Formula; System; Functional; Shortest Ir-Ir distance within the cluster [Å]; Shortest distance to a surface H atom [Å]; Net Bader charge on the cluster [e]; Net Hirshfeld spin moment on the cluster [μB]; Adhesion energy against the free cluster frozen in this shape (positive if bound) [eV]
Ir4 cluster on a (101)-oriented α-cristobalite SiO2 substrate with an areal density of 4.9 Si-CH3/nm²; most stable flat-lying geometry; r²SCAN+rVV10; 2.39; 1.75; -0.01; 3.8; 1.03